DFT results

At the r2SCAN+D4 level, rhombohedral GaS (gallium(II) sulfide) (space group R3m) (+3% (0001) biaxial strain) shows a strain energy per atom of 16.30 meV per atom and a mean in-plane stress σ∥ (positive = tensile) of 3.965 GPa.

According to r2SCAN, β′-MoO3 (space group P21/c) (+2.25% shear strain between [010] and [001]) has a strain energy per atom of 1.095 meV per atom and a shear component of the stress tensor of 1.131 GPa.

According to PET-OMAD-S (machine-learned potential), trigonal BaSrSeSO8 (space group P3m1) (+0.5% (10-10) biaxial strain) has a strain energy per atom of -0.459 meV per atom and a mean in-plane stress σ∥ (positive = tensile) of 0.411 GPa.

At the GFN1-xTB (tight binding) level, orthorhombic Ga3AlP2As2 (space group Fmm2) ([010]–[001] shear strain: +5.4%) shows a strain energy per atom of 8.664 meV per atom and a shear component of the stress tensor of 2.317 GPa.

At the rVV10 level, orthorhombic Sn3MgO4 (space group Amm2) ([010]–[100] shear strain: +1.5%) shows a strain energy per atom of 1.015 meV per atom and a shear component of the stress tensor of 1.171 GPa.

At the GFN1-xTB (tight binding) level, orthorhombic Al4NP3 (space group Amm2) ((001) in-plane biaxial strain of +1.5%, no out-of-plane cell relaxation) shows a strain energy per atom of 4.319 meV per atom and a mean in-plane stress σ∥ (positive = tensile) of 2.294 GPa.

At the PET-MAD-S 1.6 (machine-learned potential) level, tetragonal Cu2ZnGeTe4 (space group I-42m) (+1.5% axial strain in the [100] direction) shows a strain energy per atom of 0.754 meV per atom and an applied uniaxial stress (σ > 0 for tension) of 0.601 GPa.

According to r2SCAN+rVV10, trigonal Hf3Pt2SSe9 (space group P3m1) (+1% axial strain along [1-100] at fixed cross-section) has a strain energy per atom of 1.037 meV per atom and an applied uniaxial stress (σ > 0 for tension) of 1.397 GPa.

According to r2SCAN+D3(BJ), monoclinic InSbSeTe2 (space group C2/m) (+1% axial strain in the [010] direction) has a strain energy per atom of 0.529 meV per atom and an applied uniaxial stress (σ > 0 for tension) of 0.556 GPa.

At the PBEsol level, zinc aluminate spinel (space group Fd-3m) (-2.25% axial strain along [110] at fixed cross-section) shows a strain energy per atom of 5.610 meV per atom and an applied uniaxial stress (σ > 0 for tension) of -8.582 GPa.

At the PET-OMat-S (machine-learned potential) level, tetragonal Nb2FePtSn2 (space group I-42d) (+1.5% (100) biaxial strain) shows a strain energy per atom of 6.990 meV per atom and a mean in-plane stress σ∥ (positive = tensile) of 3.888 GPa.

According to PBEsol, chalcopyrite ZnSnP2 (space group I-42d) (-1.5% uniaxial strain along [110]) has a strain energy per atom of 1.736 meV per atom and an applied uniaxial stress (σ > 0 for tension) of -1.674 GPa.

At the PET-MAD-S 1.6 (machine-learned potential) level, rhombohedral HgZn4STe4 (space group R3m) (-0.5% axial strain in the [1-100] direction) shows a strain energy per atom of 0.071 meV per atom and an applied uniaxial stress (σ > 0 for tension) of -0.232 GPa.

At the rigid-ion Morse (force field) level, high-temperature hexagonal barium aluminate ([1-100]–[0001] shear strain: +1.8%) shows a strain energy per atom of 0.205 meV per atom and a shear component of the stress tensor of 0.212 GPa.

According to GFN1-xTB (tight binding), orthorhombic Ti4N3 (space group Cmmm) (-1.5% axial strain in the [010] direction) has a strain energy per atom of 1.399 meV per atom and an applied uniaxial stress (σ > 0 for tension) of -2.018 GPa.

At the PBEsol level, Al2B4N3P3 (space group C222) (+1.5% uniaxial strain along [100]) shows a strain energy per atom of 2.411 meV per atom and an applied uniaxial stress (σ > 0 for tension) of 5.222 GPa.